{"compound": "an O vacancy with added 2 F near the interface of amorphous SiO2 on β-Ga2O3(-201)", "system": "1.0 Å into the β-Ga2O3 from interface 1", "method": "HISS", "remark": "one site in one model; not checked against measurements", "passivation reaction energy (negative if exothermic) exchanging atoms with F2 molecules (Fermi level at mid-gap of β-Ga2O3) [eV]": -6.58, "passivation reaction energy (negative if exothermic) from 2 HF, releasing H2 (Fermi level at mid-gap of β-Ga2O3) [eV]": -0.50}